{"compound": "Si4GeC3", "space_group": "P-43m", "system": "Sn dopant on a Si site, 1 in 16", "method": "rSCAN", "remark": "doubtful", "electronic density of states near the Fermi level (within about 0.4 eV) [states/eV per atom]": 0.093}
{"compound": "Mg2La", "space_group": "I41/amd", "method": "r2SCAN meta-GGA", "electronic density of states near the Fermi level (within about 0.4 eV) [states/eV per atom]": 0.877}
{"compound": "Li3Al2", "space_group": "R-3m", "method": "DFT (PBE)", "electronic density of states near the Fermi level (within about 0.4 eV) [states/eV per atom]": 0.191}
{"compound": "B27 titanium monosilicide", "method": "r2SCAN meta-GGA", "electronic density of states near the Fermi level (within about 0.4 eV) [states/eV per atom]": 0.372}
{"compound": "Nb3VO8", "space_group": "Immm", "method": "r2SCAN meta-GGA", "electronic density of states near the Fermi level (within about 0.4 eV) [states/eV per atom]": 0.281, "spin polarization near EF [%]": 62.75, "largest local magnetic moment (spin contribution) [Bohr magnetons]": 2.170}
{"compound": "PtSSe", "space_group": "P2/m", "method": "r2SCAN meta-GGA", "electronic density of states near the Fermi level (within about 0.4 eV) [states/eV per atom]": 0.151}
{"compound": "TiNbRu2", "space_group": "Fm-3m", "system": "neutral Ti antisite on the Ru site, 32-atom cell", "method": "r2SCAN meta-GGA", "electronic density of states near the Fermi level (within about 0.4 eV) [states/eV per atom]": 0.639}
{"compound": "CsCl-type ZrRu", "method": "DFT (PBEsol)", "electronic density of states near the Fermi level (within about 0.4 eV) [states/eV per atom]": 0.326}
{"compound": "Th4As3P", "space_group": "Im-3m", "method": "r2SCAN meta-GGA", "electronic density of states near the Fermi level (within about 0.4 eV) [states/eV per atom]": 0.688, "Hill-averaged shear modulus GH [GPa]": 36.79, "Young's modulus E in the Hill approximation [GPa]": 98.66, "VRH Poisson's ratio": 0.341, "longitudinal sound velocity vl (polycrystalline) [km/s]": 3.850, "polycrystalline transverse sound velocity [km/s]": 1.891}
{"compound": "CrTiS4", "space_group": "Cmmm", "method": "revPBE", "electronic density of states near the Fermi level (within about 0.4 eV) [states/eV per atom]": 0.434, "spin polarization near EF [%]": 68.35, "largest local magnetic moment (spin contribution) [Bohr magnetons]": 2.334}
{"compound": "Cu15Al4", "space_group": "P4/mmm", "system": "Zn dopant on an Al site (site 2 of 2), 12.5% Zn", "method": "PBE+D3(BJ)", "electronic density of states near the Fermi level (within about 0.4 eV) [states/eV per atom]": 0.313}
{"compound": "Sc2AlRu3", "space_group": "P-3m1", "method": "DFT (PBEsol)", "electronic density of states near the Fermi level (within about 0.4 eV) [states/eV per atom]": 0.874}
{"compound": "In2AlNAs2", "space_group": "Imm2", "method": "r2SCAN meta-GGA", "electronic density of states near the Fermi level (within about 0.4 eV) [states/eV per atom]": 0.060}
{"compound": "K2BiSbO6", "space_group": "P4/mmm", "method": "DFT (PBE)", "remark": "doubtful", "electronic density of states near the Fermi level (within about 0.4 eV) [states/eV per atom]": 0.264}
{"compound": "MnCoP", "space_group": "P-62m", "method": "r2SCAN meta-GGA", "remark": "doubtful: the average over energy may be far from the value at the Fermi level itself, and can even change the other way", "electronic density of states near the Fermi level (within about 0.4 eV) [states/eV per atom]": 0.421, "spin polarization near EF [%]": -47.10}
{"compound": "distrontium nitride (Sr2N)", "space_group": "R-3m", "method": "PBE+D3", "electronic density of states near the Fermi level (within about 0.4 eV) [states/eV per atom]": 0.334}
{"compound": "MnGaGe", "space_group": "P4/nmm", "system": "Ti dopant on a Mn site, 25% Ti", "method": "DFT-LDA", "electronic density of states near the Fermi level (within about 0.4 eV) [states/eV per atom]": 0.543, "spin polarization near EF [%]": 7.15, "net μ_spin per cell [Bohr magnetons]": 6.395, "largest local magnetic moment (spin contribution) [Bohr magnetons]": 2.202}
{"compound": "Pb2Si2GeC3", "space_group": "Fmm2", "method": "optB88-vdW", "electronic density of states near the Fermi level (within about 0.4 eV) [states/eV per atom]": 0.300}
{"compound": "Mg7La", "space_group": "P4/mmm", "system": "neutral Mg interstitial, under +2% of biaxial strain in the (001) plane, 64-atom cell", "method": "r2SCAN meta-GGA", "electronic density of states near the Fermi level (within about 0.4 eV) [states/eV per atom]": 0.467}
{"compound": "IrCoCuAl3", "space_group": "P4mm", "system": "Cd substituting for Al (next to 4 Cu and 4 Ir), 1 in 12", "method": "WC", "electronic density of states near the Fermi level (within about 0.4 eV) [states/eV per atom]": 0.312, "spin polarization near EF [%]": 1.41, "net μ_spin per cell [Bohr magnetons]": 1.247, "largest local magnetic moment (spin contribution) [Bohr magnetons]": 0.370}
{"compound": "NbSiC2", "space_group": "P3m1", "method": "DFT (PBEsol)", "electronic density of states near the Fermi level (within about 0.4 eV) [states/eV per atom]": 0.366}
{"compound": "B2 CoAl", "space_group": "Pm-3m", "system": "Zn substituting for Al, 25% Zn", "method": "r2SCAN meta-GGA", "electronic density of states near the Fermi level (within about 0.4 eV) [states/eV per atom]": 0.340}
{"compound": "HfTi3N4", "space_group": "Cmmm", "system": "O dopant on a N site (next to 1 Hf and 5 Ti), 25% O", "method": "RPBE", "electronic density of states near the Fermi level (within about 0.4 eV) [states/eV per atom]": 0.377}
{"compound": "D022 zirconium trialuminide", "system": "neutral Al-site vacancy (site 2 of 2), 36-atom cell", "method": "DFT (PBE)", "electronic density of states near the Fermi level (within about 0.4 eV) [states/eV per atom]": 0.458}
{"compound": "Hf3InN4", "space_group": "Pm-3m", "system": "P dopant on a N site (next to 6 Hf), 1 in 16", "method": "DFT (PBEsol)", "electronic density of states near the Fermi level (within about 0.4 eV) [states/eV per atom]": 0.285}
{"compound": "Si2CGe", "space_group": "P3m1", "method": "GFN1-xTB (tight binding)", "electronic density of states near the Fermi level (within about 0.4 eV) [states/eV per atom]": 0.112}
{"compound": "TaWCN", "space_group": "Pmm2", "system": "O dopant on a N site, under -2% of biaxial strain in the (001) plane (on the ordered crystal's own axes), 12.5% O", "method": "DFT (PBEsol)", "electronic density of states near the Fermi level (within about 0.4 eV) [states/eV per atom]": 0.087}
{"compound": "SrInAl2As", "space_group": "P3m1", "system": "Sb dopant on an As site, 1 in 6", "method": "DFT (PBEsol)", "electronic density of states near the Fermi level (within about 0.4 eV) [states/eV per atom]": 0.370}
{"compound": "HfTiGeSi3", "space_group": "C2", "method": "LAK", "electronic density of states near the Fermi level (within about 0.4 eV) [states/eV per atom]": 0.307}
{"compound": "TiSSe", "space_group": "P3m1", "system": "Sb substituting for Se (site 2 of 3), 8.33% Sb", "method": "DFT-LDA", "electronic density of states near the Fermi level (within about 0.4 eV) [states/eV per atom]": 0.349}
{"compound": "L12 HfIr3", "system": "Mn dopant on a Hf site, 1 in 8", "method": "DFT (PBEsol)", "electronic density of states near the Fermi level (within about 0.4 eV) [states/eV per atom]": 0.703}
{"compound": "WNbS2Se2", "space_group": "P-6m2", "method": "GFN1-xTB (tight binding)", "electronic density of states near the Fermi level (within about 0.4 eV) [states/eV per atom]": 0.583}